Calculated properties

ordered In0.5Al0.5Sb [P-4m2], -0.5% uniaxial strain along [100] by mBJ (remark: doubtful) -> electron band mass 0.08 m_0